DFT results

NaNbS2 (sodium niobium sulfide) [#194], carriers: electrons | PBEsol, with HSE06's band energies | acoustic-phonon resistivity share ρ_ac/ρ for electrons (nearest 5%): 10 % | DOS effective mass m*_d of electrons with HSE06 band energies: 2.00 mₑ
Pb2TeI2 [#164], carriers: electrons | PBEsol, with HSE06's band energies | acoustic-phonon resistivity share ρ_ac/ρ for electrons (nearest 5%): 0.0 % | DOS effective mass m*_d of electrons with HSE06 band energies: 0.29 mₑ
CsYO2 (cesium yttrium oxide) [#166], carriers: electrons | PBEsol, with HSE06's band energies | acoustic-phonon resistivity share ρ_ac/ρ for electrons (nearest 5%): 0.0 % | DOS effective mass m*_d of electrons with HSE06 band energies: 1.18 mₑ
CaMg2Sb2 (calcium magnesium antimonide) [#164], carriers: electrons | PBEsol, with HSE06's band energies | acoustic-phonon resistivity share ρ_ac/ρ for electrons (nearest 5%): 10 % | DOS effective mass m*_d of electrons with HSE06 band energies: 0.99 mₑ